Simulation summary

crystal & space group & method & remark & highest optical phonon frequency at Γ [cm⁻¹] \\
\hline
LiInSSe & I2_12_12_1 & r2SCAN+D3(BJ) & without LO-TO splitting & 374 \\